Calculated properties

HISS gives Sr2Mn2OTe2F2 (space group I4/mmm) (remark: doubtful) a harmonic average of the effective mass of holes over crystal directions of 0.605 m0.
r²SCAN+rVV10 predicts that Rb2PbCd2Te4 (space group C2/m) has a harmonic average of the effective mass of holes over crystal directions of 0.653 m0.
mBEEF predicts that Al2CO (space group I-42d) has a harmonic average of the effective mass of holes over crystal directions of 1.349 m0.
PBEsol predicts that Li6NI3 (space group P-3m1) has a harmonic average of the effective mass of holes over crystal directions of 1.173 m0, a shear modulus (VRH average) of 17.75 GPa, a modulus of elasticity (Hill average) of 44.31 GPa, a stiffness matrix element C11 of 52.96 GPa and a stiffness matrix element C12 of 22.99 GPa.